MgHf4In5 in P4/mmm, neutral O in an interstitial position (O(i)), calculated in a cell of 40 atoms by OFR2 -> D(E) averaged from about 0.4 eV below to about 0.4 eV above E_F 0.531 states/eV per atom
L12-ordered CoPt3, substitutional Cu impurity at the Co site (Cu(Co)), sublattice concentration 1/8 by HISS -> D(E) averaged from about 0.4 eV below to about 0.4 eV above E_F 0.470 states/eV per atom, spin polarization near the Fermi level 4.99 %, net spin magnetic moment per cell 24.01 Bohr magnetons, largest local spin magnetic moment μ_spin 2.553 Bohr magnetons
Hf5Mo5Ge6 in P321, substitutional Bi impurity at the Ge site (Bi(Ge)) (next to 2 Ge, 5 Hf and 4 Mo), sublattice concentration 1/12 by r2SCAN+SOC (remark: doubtful: the average over energy may be far from the value at the Fermi level itself, and can even change the other way) -> D(E) averaged from about 0.4 eV below to about 0.4 eV above E_F 0.616 states/eV per atom
Ti3C2Si in P63/mmc, substitutional Zr impurity at the Ti site (Zr(Ti)) (3-fold site), sublattice concentration 1/24 by DFT (PBEsol) -> D(E) averaged from about 0.4 eV below to about 0.4 eV above E_F 0.300 states/eV per atom
Hf2NiAl3 in R-3m, neutral missing Ni atom (v(Ni)), calculated in a cell of 24 atoms by DFT (r2SCAN) -> D(E) averaged from about 0.4 eV below to about 0.4 eV above E_F 0.767 states/eV per atom
InB3P2As2 in Amm2, substitutional Se impurity at the As site (Se(As)), sublattice concentration 1/18 by DFT (r2SCAN) -> D(E) averaged from about 0.4 eV below to about 0.4 eV above E_F 0.115 states/eV per atom
ScTiAl6 in P4/mmm, neutral Sc-on-Al antisite (Sc(Al)) (next to 8 Al and 4 Ti), calculated in a cell of 32 atoms by DFT (r2SCAN) -> D(E) averaged from about 0.4 eV below to about 0.4 eV above E_F 0.411 states/eV per atom
TiNbMo in P3m1, Ta substituting for Mo, 1 in 9 by DFT (r2SCAN) -> D(E) averaged from about 0.4 eV below to about 0.4 eV above E_F 1.105 states/eV per atom
W2V2S5Te3 in P3m1, Nb substituting for W (next to 6 Te), 1 in 6 by r2SCAN+D3(BJ) -> D(E) averaged from about 0.4 eV below to about 0.4 eV above E_F 0.364 states/eV per atom, spin polarization near the Fermi level -5.57 %, net spin magnetic moment per cell 5.879 Bohr magnetons, largest local spin magnetic moment μ_spin 1.104 Bohr magnetons
Sc5Sb4Se in Immm, neutral interstitial Sc (Sc(i)), calculated in a cell of 30 atoms by HISS -> D(E) averaged from about 0.4 eV below to about 0.4 eV above E_F 0.356 states/eV per atom
V2Co in I4/mcm by DFT (LDA) -> D(E) averaged from about 0.4 eV below to about 0.4 eV above E_F 1.216 states/eV per atom
RhPt2B in Pmmn, neutral missing Pt atom (v(Pt)), calculated in a cell of 32 atoms by HSE12s -> D(E) averaged from about 0.4 eV below to about 0.4 eV above E_F 0.470 states/eV per atom